Calculated properties

Calculations on As1 O5 Sb1 (P212121) with r²SCAN yield a distance between the nearest arsenic and oxygen atoms of 1.68 Å and a distance between the nearest antimony and oxygen atoms of 1.92 Å.